Computed values

r2SCAN+rVV10 shifted to the HSE06 gap gives CrS6F2 (C2/m) a refractive index at 589 nm (nearly perpendicular to the ab plane) of 2.13, a refractive index at 589 nm (along b) of 2.46 and a refractive index at 589 nm (at 3° from a) of 2.89.
r2SCAN+rVV10 gives triclinic C16H15NO4S (P-1) an electrons per atom (filled shells, N 2p) of 3.7, a band centre from the valence band top (filled shells, N 2p) of -6.04 eV, an electrons per atom (filled shells, S 3p) of 2.8 and a band centre from the valence band top (filled shells, S 3p) of -5.02 eV.
r2SCAN+rVV10 predicts that orthorhombic AlK2RbP2 (Ibam) has an energy above hull of 23 meV/atom, a cohesive energy of 2.86 eV/atom and a density of 2.35 g/cm³.
r2SCAN predicts that monoclinic VHf5N6 (C2/m) has a states at the Fermi level of 0.34 per eV per atom.
r2SCAN predicts that tetragonal InPd5Te (P4/mmm) has a permittivity at 633 nm (ε1) of -12 and a permittivity at 633 nm (ε2) of 22.
r2SCAN predicts that orthorhombic Fe5Ge (Cmmm) has a density of 8.05 g/cm³.
r2SCAN+U predicts that Mn2Sc2O7 (Fd-3m) has an elastic constant (C11) of 424 GPa, an elastic constant (C12) of 126 GPa and an elastic constant (C44) of 123 GPa.
r2SCAN predicts that orthorhombic NbSm3O4S3 (Pna21) has a mean Bader basin volume (Sm) of 15.8 Å³, a mean Bader basin volume (Nb) of 10.4 Å³, a mean Bader basin volume (O) of 12.7 Å³ and a mean Bader basin volume (S) of 25.2 Å³.